{"formula": "K₂CdPbPSb", "sg": "Pc, No. 7", "case": "2 + 2 superlattice", "xc": "PBE", "energy of formation [eV per atom]": -0.27}